We ran r2SCAN+rVV10 on the etch step *ReF4 + *F → ReF5(g) (the Re is an adatom, and takes F from the terrace) on Re(0001) with 8.6 F/nm² on the terrace (1.05 nm² cell) (remark: the reference surface relaxed to a lower form; the surface rearranged as it relaxed) and found that its rhenium-fluorine distance in the transition-state geometry, for the bond that forms is 2.53 Å, its Re-F interatomic distance at the saddle point, shorter of two bonds the reaction breaks is 2.94 Å, its Re-F interatomic distance at the saddle point, longer of two bonds the reaction breaks is 3.59 Å and its lower-bound estimate of the imaginary harmonic frequency at the transition state is 117 cm-1.
When the reaction Rh(C2H4)2(acac)* → Rh(C2H4)(acac)* + C2H4* on Rh(111) precovered with 15.9 Zn per nm² (1.57 nm² cell, acac: acetylacetonate) is calculated with optB88-vdW//rev-vdW-DF2 (remark: the same calculation in rev-vdW-DF2 missed its lab check on clean surfaces' barriers; it binds differently on the clean surface; the clean surface's value is doubtful), the E_TS(covered) − E_TS(clean), both relative to the gas phase is 1.70 eV.
We ran r2SCAN+rVV10 on the etch step H2O2(g) → H2O (near the surface, with no covalent bond to it) + O (on the site's neighbour Si and a further C), with the surface's Si-C parted (the first reaction of H2O2 near the C-Si back bond of (*Si)3CH) on 4H-SiC(000-1):H (1 H per top C) (0.98 nm² cell) (remark: not checked against measurements; on the hexagonally stacked one of this polytype's two terraces) and found that its E_ads of the reactant (negative if bound) is -0.25 eV and its reaction energy ΔE_r (product relative to isolated reactants) is -2.22 eV.
We ran r2SCAN+rVV10//rev-vdW-DF2 on the reaction CHCHCC(O)CH2CH2CC* → CCHCC(O)CH2CH2CC* + H* on Ir(100) (remark: not checked against measurements) and found that its reaction energy E_rxn, non-interacting separate adsorbates is 0.44 eV.
When the reaction Ni(tmeda)Cl2* → Ni(tmeda)Cl* + Cl* on Al/Ni-terminated NiAl(110) precovered with 6.1 Cl per nm² (1.64 nm² cell, tmeda: tetramethylethylenediamine) is calculated with harmonic transition-state theory on optB88-vdW//rev-vdW-DF2 (remark: the same calculation in rev-vdW-DF2 missed its lab check on clean surfaces' barriers; the barrier may be too high, as the path starts above the reactants' lowest state; the layer rearranges into a higher form than its reference, and a lower one may exist; the search may have missed a lower arrangement of the layer; any barrier to entering the layer is left out; no saddle was found on the path; may be too fast, as any rise to the separated fragments isn't counted), the log10 of the reactive sticking probability at 300 °C, assuming no blocking by the layer is 0.0.
When the reaction ZrCl4 → ZrCl3* + Cl* (dissociative adsorption) on bare wurtzite ZnO(10-10) (1.34 nm² cell) is calculated with rev-vdW-DF2//r2SCAN+rVV10 (remark: r2SCAN+rVV10 missed its lab check on barriers), the forward barrier from the adsorbed state is 0.38 eV, the transition state energy E_TS referenced to the non-interacting reactants is -3.23 eV and the E_a,rev is 0.09 eV.
We ran optB88-vdW//rev-vdW-DF2 on Ru(Me-amd)2(CO)2 adsorbed on Ru(0001) precovered with 5.7 NH per nm² (1.59 nm² cell, Me-amd: N,N'-dimethylacetamidinate) (remark: the same calculation in rev-vdW-DF2 missed its lab check on clean surfaces) and found that its adsorption energy (negative values indicate binding) is -3.28 eV and its ΔE_ads relative to the clean surface (positive = weaker adsorption) is 1.33 eV.
We ran HSE06 on a technetium-on-aluminum substitution (Tc_Al) in alpha-Al2O3 (charge +1, spin 3/2, about C3 symmetry, nucleus: Al with 6 O at 1.84 to 1.99 Å, 3.56 Å from the atom with the most spin, mean of 3 alike) (remark: the isotropic part lacks core polarization) and found that its smallest-magnitude principal value of the ²⁷Al hyperfine tensor is 2.62 MHz, its ²⁷Al principal hyperfine constant A_ii (middle in magnitude) is 2.70 MHz and its largest-magnitude principal value of the ²⁷Al hyperfine tensor is 4.77 MHz.
We ran HSE06+D3(BJ) on S on O's site near the interface of amorphous SiO2 on monolayer MoS2 (2.5 Å into the amorphous SiO2 from interface 2, at a site bonded to 2 Si) (remark: one site in one model; shallow levels aren't counted) and found that its equilibrium defect charge for any Fermi-level position within the band gap of monolayer MoS2 is 0.00 e.
When aqueous Ta–N bond cleavage by H2O2 (O–O bond intact) in the TaO(OH)2-NHTaO(OH)2 cluster model of an oxidized tantalum nitride surface (3 further explicit waters, etchant at 1 mol/L, a path on which the metal first binds the new group) is calculated with LC-ωPBE-D3(BJ)/SMD//B3LYP-D4 (remark: this method missed its lab check; the metal has fewer neighbors than in many solids, so may react far more easily than its film; the metal may hold too few waters; ωB97M-V's barriers on metals are below measured ones; forms with a further bridge, which can be much lower, were left out), the overall free-energy barrier ΔG‡ (25 °C, largest climb from the reactants or any earlier minimum) is 43.4 kJ/mol and the log10 of the Eyring rate constant per bond (s⁻¹) at 25 °C and 1 M etchant is 5.2.
We ran DD-PBE0 on HSE06 geometries on the calcium-lithium pair (Ca_Al–Li_Al) in w-AlN (charge 0, spin 1/2, about C1 symmetry, nucleus: N with 4 Al at 1.86 to 1.90 Å, 2.84 Å from the atom with the most spin) and found that its ¹⁴N Fermi contact hyperfine constant is 5.05 MHz, its ¹⁴N dipolar HFCC A_dip (A∥ = A_iso + 2A_dip) is 1.40 MHz, its ¹⁴N nuclear quadrupole coupling constant is 0.20 MHz and its Voronoi atomic spin population ρ is 0.025 electrons.
When the reaction N-AlMeCl* + N2H4 → N-AlCl(NHNH2)* + CH4 (co-reactant's ligand exchange; following N-H* + AlMe2Cl → N-AlMeCl* + CH4; the grafted Al is bonded to one N and two NH2 of the surface) on β-Si3N4(0001) with respective NH2 and NH surface densities of 6.0 and 6.0 nm⁻² (1.50 nm² cell) is calculated with HSE06-D3(BJ)//r2SCAN+rVV10 (remark: r2SCAN+rVV10 missed its lab check on barriers), the forward barrier from the adsorbed state is 1.44 eV, the transition state energy E_TS referenced to the non-interacting reactants is 0.91 eV and the E_a,rev (from adsorbed products) is 1.74 eV.